Calculated properties

Crystal & System & Theory & Remark & Result \\
\hline
a-HfO$_{2}$ (6.7 OH/nm²) & S atom (in CH3O3S; bonded to 3 O and C) of reacted MeSO3H (split into CH3O3S (on Hf) and H (on O)), coverage 0.84 per nm² & r2SCAN ΔSCF on r2SCAN+rVV10 geometries & its lab check passed, but had no case like this; one small patch, and a learned potential made the glass; other products may be lower & BE(S 2p3/2) relative to E$_{vac}$ of the surface prior to adsorption (single-line experimental calibration) 172.77 eV \\
bare a-Al$_{2}$O$_{3}$ & S atom (in SH; bonded to H, and to Al of the surface) of reacted H2S (split into SH (on Al) and H (on O)), coverage 0.90 per nm² & HSE06 ΔSCF on r2SCAN+rVV10 geometries & its lab check passed, but had no case like this; one small patch, and a learned potential made the glass; other products may be lower & BE(S 2p3/2) relative to E$_{vac}$ of the surface prior to adsorption (single-line experimental calibration) 167.67 eV \\
0.25 ML O(fcc)/Ir(111)-(2×2) & S atom (bonded to 2 O, and to O of the surface) of intact adsorbed SO2, coverage 0.98 per nm² & r2SCAN ΔSCF on r2SCAN+rVV10 geometries & a bond of the surface opens & S 2p3/2 binding energy (referenced to the Fermi level, calibrated to one measured line) 165.61 eV \\
Ru(0001) (clean surface) & S atom (bonded to H and C, and to 2 Ru of the surface) of intact adsorbed BuSH, coverage 0.99 per nm² & RPBE ΔSCF on r2SCAN+rVV10 geometries & its lab check passed, but had no case like this; at best metastable, as a reacted form is lower & S 2p3/2 binding energy (referenced to the Fermi level, calibrated to one measured line) 163.99 eV \\
OH-terminated α-cristobalite SiO$_{2}$(101) bearing 4.9 single Si–OH groups per square nanometer & S atom (in a molecule with no bond to the surface; bonded to H and C; accepting an H bond from O) of intact adsorbed PhSH, coverage 0.61 per nm² & r2SCAN ΔSCF on r2SCAN+rVV10 geometries & its lab check passed, but had no case like this & BE(S 2p3/2) relative to E$_{vac}$ of the surface prior to adsorption (single-line experimental calibration) 169.23 eV \\
0.5 ML O(3-fold hollow)/Mo(110)-(2×1) & S atom (bonded to H and C, and to Mo of the surface) of intact adsorbed BuSH, coverage 0.89 per nm² & PBEsol ΔSCF on r2SCAN+rVV10 geometries & its lab check passed, but had no case like this; at best metastable, as a reacted form is lower & S 2p3/2 binding energy (referenced to the Fermi level, calibrated to one measured line) 163.64 eV \\
SiO$_{2}$/Si(001) & added S atom (bonded to 1 H at 1.34 Å and 1 Si at 2.12 Å with an angle of 100°; 0.7 Å into the amorphous SiO2 from the interface) at a Si dangling bond (backed by three Si, a model of the Pb1 centre) with added SH (charge 0; 0.4 Å into the amorphous SiO2 from the interface) in a stack & HSE06 ΔSCF & atoms' shifts narrowly missed their lab check; one small model of the interface & Si-VBM-referenced S 2p3/2 binding energy E$_{b}$ with single-line calibration to experiment 161.74 eV \\
bare CoSi2(111), ending in a Si-Co-Si trilayer & S atom (bonded to C, and to Si of the surface) of intact adsorbed COS, coverage 0.91 per nm² & r2SCAN ΔSCF on r2SCAN+rVV10 geometries & its lab check passed, but had no case like this; at best metastable, as a reacted form is lower & S 2p3/2 binding energy (referenced to the Fermi level, calibrated to one measured line) 161.86 eV \\
bare, unpassivated (100) TiN & S atom (bonded to H and C, and to Ti of the surface) of intact adsorbed BuSH, coverage 0.86 per nm² & r2SCAN ΔSCF on r2SCAN+rVV10 geometries & its lab check passed, but had no case like this & S 2p3/2 binding energy (referenced to the Fermi level, calibrated to one measured line) 164.39 eV \\
Si(100)-(2×1), with one Cl on each dimer atom & S atom (in O2S; bonded to 2 O, and to Si of the surface) of reacted SO2 (inserted into a surface Si-Si bond), coverage 0.85 per nm² & PBEsol ΔSCF on r2SCAN+rVV10 geometries & its lab check passed, but had no case like this; other products may be lower; less sure, as electrons probably drifted into a level that the hole pulls down & BE(S 2p3/2) relative to E$_{vac}$ of the surface prior to adsorption (single-line experimental calibration) 170.72 eV \\
bare NiSi(010), in the setting Pnma, whose b is the shortest axis & S atom (bonded to H and C, and to Ni of the surface) of intact adsorbed EtSH, coverage 0.89 per nm² & RPBE ΔSCF on r2SCAN+rVV10 geometries & its lab check passed, but had no case like this; the thin slab distorts; the surface is metastable, as it has a lower form; at best metastable, as a reacted form is lower & S 2p3/2 binding energy (referenced to the Fermi level, calibrated to one measured line) 163.73 eV \\
hydroxyl-terminated bixbyite In$_{2}$O$_{3}$(111) with 3.4 bridging OH groups per square nanometer & S atom (in CH3O3S; bonded to 3 O and C) of the adsorbed product of the step OH* + MeSO3H → O3SMe* + H2O, coverage 0.56 per nm² & r2SCAN ΔSCF on r2SCAN+rVV10 geometries & its lab check passed, but had no case like this; the product may have lower forms & BE(S 2p3/2) relative to E$_{vac}$ of the surface prior to adsorption (single-line experimental calibration) 173.30 eV \\
bare AlN(10-10) & S atom (in F3S; bonded to 3 F, and to N of the surface) of reacted SF6 (split into F3S (on N) and 3 × F (on Al)), coverage 1.08 per nm² & r2SCAN ΔSCF on r2SCAN+rVV10 geometries & its lab check passed, but had no case like this; other products may be lower; less sure, as electrons probably drifted into a level that the hole pulls down; functionals disagree widely & BE(S 2p3/2) relative to E$_{vac}$ of the surface prior to adsorption (single-line experimental calibration) 176.67 eV \\
bare, unpassivated (110) RuAl & S atom (bonded to 2 Ru and Al of the surface) of adsorbed atomic S, coverage 1.00 per nm² & PBEsol ΔSCF on r2SCAN+rVV10 geometries & its lab check passed, but had no case like this & S 2p3/2 binding energy (referenced to the Fermi level, calibrated to one measured line) 161.49 eV \\
W(110) (clean surface) & S atom (bonded to 3 W of the surface) of reacted thiophene (split into C4H4 (on W) and S (on W)), coverage 0.88 per nm² & r2SCAN ΔSCF on r2SCAN+rVV10 geometries & its lab check passed, but had no case like this; other products may be lower & S 2p3/2 binding energy (referenced to the Fermi level, calibrated to one measured line) 161.62 eV \\
monoclinic ZrO$_{2}$(-111) hydroxylated to 4.5 bridged OH groups/nm² & S atom (in CH3S; bonded to C, and to Zr of the surface; accepting an H bond from O) of reacted MeSH (split into CH3S (on Zr) and H (on O)), coverage 0.75 per nm² & r2SCAN ΔSCF on r2SCAN+rVV10 geometries & its lab check passed, but had no case like this; other products may be lower & BE(S 2p3/2) relative to E$_{vac}$ of the surface prior to adsorption (single-line experimental calibration) 166.00 eV \\
hydroxyl-covered anatase TiO$_{2}$(001) with a terminal OH density of 4.7 × 10¹⁴ cm⁻² & S atom (bonded to H and C, and to Ti of the surface) of intact adsorbed EtSH, coverage 0.78 per nm² & r2SCAN ΔSCF on r2SCAN+rVV10 geometries & its lab check passed, but had no case like this; the real surface's full reconstruction is left out & BE(S 2p3/2) relative to E$_{vac}$ of the surface prior to adsorption (single-line experimental calibration) 168.96 eV \\
Cu(111) (clean surface) & S atom (in O2S; bonded to 2 O) of reacted SO2Cl2 (split into O2S (on Cu) and 2 × Cl (on Cu)), coverage 1.14 per nm² & r2SCAN ΔSCF on r2SCAN+rVV10 geometries & its lab check passed, but had no case like this; other products may be lower & S 2p3/2 binding energy (referenced to the Fermi level, calibrated to one measured line) 163.70 eV \\
hydroxyl-terminated wurtzite ZnO(0001) with bridging OH at a surface density of 5.6 nm⁻² & S atom (in C2H5S; bonded to C, and to 2 Zn of the surface) of the adsorbed product of the step OH* + EtSH → SEt* + H2O, coverage 0.92 per nm² & r2SCAN ΔSCF on r2SCAN+rVV10 geometries & its lab check passed, but had no case like this; the slab has an unscreened polarization field; the slab's own field lowers the top's lines by roughly 0.2 eV against the substrate's; the product may have lower forms & BE(S 2p3/2) relative to E$_{vac}$ of the surface prior to adsorption (single-line experimental calibration) 165.40 eV \\
gaseous dimethyl disulfide (Me2S2) & S atom (bonded to C and S; one of 2 alike), isolated molecule & RPBE ΔSCF on r2SCAN+rVV10 geometries & - & S 2p3/2 binding energy (referenced to the vacuum level, calibrated to one measured line) 169.19 eV; ΔE$_{B}$(S 2p3/2) relative to S bound to 2 H in H$_{2}$S(g) -1.01 eV \\
bare (010)-oriented β-Ga$_{2}$O$_{3}$ surface & S atom (in C2H5S; bonded to C, and to 2 Ga of the surface) of reacted EtSH (split into C2H5S (on Ga) and H (on O)), coverage 0.73 per nm² & r2SCAN ΔSCF on r2SCAN+rVV10 geometries & its lab check passed, but had no case like this; the surface is metastable, as it has a lower form; other products may be lower & BE(S 2p3/2) relative to E$_{vac}$ of the surface prior to adsorption (single-line experimental calibration) 168.63 eV \\